Computed values

r²SCAN+rVV10 gives F-43m BeSe (110) covered by I41md NbP (103) (remark: this method failed a lab check: work of separation) a work of separation of 0.61 J/m².